At the DFT (r2SCAN) level, the (100) surface of Pb3CdTe4 (C2/m) (14.6 Å film) shows a CBM depth below vacuum of 3.23 eV.

According to optB88-vdW, a 2D sheet of ordered InTe0.5Se0.5 (Cm, #8) (1 layer) (remark: doubtful) has a CBM depth below vacuum of 4.30 eV.

At the HSE06@PBE level, a 2D sheet of SnS2 shows a CBM depth below vacuum of 4.89 eV.

According to DFT-PBEsol, the (11-20) surface of CuInSe2 (P3m1) (8.1 Å film) has a CBM depth below vacuum of 4.43 eV. Measurements on CuInSe2 (I-42d) find an electron affinity of 4.58 eV.

At the DFT (r2SCAN) level, the Cs2SnI6 double perovskite (111) surface (6.7 Å film) shows a CBM depth below vacuum of 5.05 eV.

According to DFT-PBE, the MgO (001) surface (Fm-3m, #225) (12.6 Å film) has a CBM depth below vacuum of 1.52 eV. In the lab, MgO (Fm-3m) shows an electron affinity of 0.85 eV.

According to DFT-PBE, the CsReN2F2 (001) surface (C2/c, #15) (6.1 Å film) has a CBM depth below vacuum of 3.62 eV.

According to PBE+D3(BJ), a 2D sheet of TiSn4S10 (C2/m, #12) (1 layer) has a CBM depth below vacuum of 5.79 eV.

According to RPBE, the (100) surface of CdHgS2 (Pmn21) (8.3 Å film) has a CBM depth below vacuum of 4.29 eV.

According to HSE06@PBE, the GaAlTeO6 (100) surface (P-421m, #113) (6.9 Å film) has a CBM depth below vacuum of 6.34 eV.

At the DFT-PBEsol level, the ordered Sc0.6Al0.4N (001) surface (Immm, #71) (22.8 Å film) shows a CBM depth below vacuum of 2.63 eV.

At the hybrid DFT (HSE06) level, a 2D sheet of AlB2N3 shows a CBM depth below vacuum of 1.35 eV.

At the optB88-vdW level, the Si2CGe (11-20) surface (P63mc, #186) (8.6 Å film) shows a CBM depth below vacuum of 4.32 eV.

At the DFT-PBE level, neutral V_W (next to 5 S and 1 Se) in a sheet of W3S5Se (27-atom cell) (remark: doubtful) shows a CBM depth below vacuum of 5.11 eV.

At the BLYP level, the Ga3As2Sb (010) surface (Cc, #9) (10.7 Å film) shows a CBM depth below vacuum of 3.51 eV.

According to HSE06@PBE, the T2-MgAl2C2 (10-11) surface (P-3m1, #164) (10.5 Å film) has a CBM depth below vacuum of 1.71 eV.

At the DFT-PBEsol level, the ordered Sr0.5Ca0.5O (11-20) surface (P-6m2, #187) (8.5 Å film) shows a CBM depth below vacuum of 1.32 eV.

According to DFT (r2SCAN), the MgF2 (001) surface (Pa-3, #205) (4.9 Å film) has a CBM depth below vacuum of 1.98 eV.

At the DFT-PBE level, the In3PAsSb (11-20) surface (P3m1, #156) (4.4 Å film) shows a CBM depth below vacuum of 3.34 eV.

According to DFT-PBE, the AlBN2 (11-20) surface (R3m, #160) (5.7 Å film) has a CBM depth below vacuum of 2.68 eV.

According to DFT-PBE, the (11-20) surface of KSrCO3F (P-6m2) (5.2 Å film) has a CBM depth below vacuum of 1.71 eV.

According to HSE06@PBE, the HfO2 (100) surface (Pca21, #29) (5.2 Å film) has a CBM depth below vacuum of 2.68 eV. Experiment gives HfO2 (phase not stated) an electron affinity of 2.5 eV.

According to HSE06@PBE, a thin (110)-oriented layer of GaAs (about 10 Å thick, with Sb for the outermost As) has a CBM depth below vacuum of 3.86 eV.

At the r²SCAN+rVV10 level, neutral As_P (site 3 of 3) in a sheet of AsP (36-atom cell) shows a CBM depth below vacuum of 3.99 eV.